Crystal  Case  Functional  Remark  Mean Bader charge ⟨q_Si⟩ of its bonding partners before the recoil [e]
H-terminated Si(110) with an additional 4.8 H per nm²  recoil ejection of H from the surface, outermost H atom with 1 H-Si bond to the surface, recoil along the outward surface normal, 1.25 nm² cell, 0 K  r²SCAN  Bader's method divides the host's own bonds unreliably  1.96